Calculated properties

| compound | space group | method | ⟨d⟩ from the Cd site to its 2 NNs [Å] |
|---|---|---|---|
| Sn2CdO2Cl2 | C2/m, #12 | r2SCAN+rVV10 | 2.253 |